DFT results

crystal; symmetry; functional; result
BaNb3O7N; #8; r²SCAN; "electron density of states mass 2.2 m_e; effective density of conduction states at 300 K 8.1e+19 per cm³; distance to the next conduction band 0.31 eV; hole mass 5.6 m_e; hole density of states mass 8.0 m_e; effective density of valence states at 300 K 5.7e+20 per cm³"
KCaBeCl5; #15; r2SCAN+rVV10 shifted to the HSE06 gap; "refractive index at 589 nm (nearly perpendicular to the bc plane) 1.64; refractive index at 589 nm (at 4° from c) 1.65; refractive index at 589 nm (along b) 1.65"
La8AuAl2; C2/m; r²SCAN; "elastic constant (C11) 47.6 GPa; elastic constant (C12) 28.6 GPa; elastic constant (C13) 24.4 GPa; elastic constant (C22) 69.2 GPa; elastic constant (C23) 36.0 GPa; elastic constant (C33) 57.3 GPa"
RhGa2Sn; #63; r²SCAN; bulk modulus 113 GPa
ZnMn3N2; #194; r²SCAN; states at the Fermi level 0.31 per eV per atom
Na2Co2MnO6; #12; r2SCAN+U; "electrons per atom (filled shells, Co 3d) 7.2; band centre from the valence band top (filled shells, Co 3d) -1.86 eV; electrons per atom (filled shells, Mn 3d) 4.8; band centre from the valence band top (filled shells, Mn 3d) -3.96 eV; electrons per atom (filled shells, O 2p) 5.0; band centre from the valence band top (filled shells, O 2p) -3.08 eV"
V12Cr; #166; r²SCAN; "resistivity times mean free path along worst axis 21.3 ×10⁻¹⁶ Ω m²; spin polarisation of current -8 %"
YCmCl6; #5; r2SCAN+rVV10 shifted to the HSE06 gap; "onset of direct absorption at 1 per μm 5.90 eV; theoretical onset above band gap 0.34 eV; onset of direct absorption at 10 per μm 6.12 eV; direct absorption at 589 nm 0.00 per μm; efficiency of an ideal solar cell 0.5 μm thick by direct absorption 0.0 %"
C3H8N10O; #2; r2SCAN+rVV10; "electron mass (at 13° from the normal to the bc plane) 8.4 m_e; electron mass (at 16° from b) 11 m_e; electron mass (at 11° from the normal to the ab plane) 17 m_e"
Ge5Se6; #12; r²SCAN; "permittivity at 633 nm (ε1) 17; permittivity at 633 nm (ε2) 30"
CaLaCrTaO6; #7; r2SCAN+U; mean electron mass 1.50 electron masses
Ba2MnS3; #63; r2SCAN+rVV10; "hole mass (along c) 1.4 m_e; hole mass (along b) 3.8 m_e; hole mass (along a) 19 m_e"